{"compound": "gallium antimonide", "system": "Cr_Ga, in the growth that favours it most, with chemical potentials relative to the elements of -0.08 eV for Cr and -0.19 eV for Ga", "method": "r²SCAN+rVV10 with HSE06 band edges", "remark": "an unsure finite-size correction; not checked against measurements", "formation energy with Fermi level at valence band top (charge 0) [eV]": 1.44, "formation energy with Fermi level at valence band top (charge -1) [eV]": 1.89, "formation energy with Fermi level at valence band top (charge -2) [eV]": 2.79, "formation energy with Fermi level in mid gap [eV]": 1.44}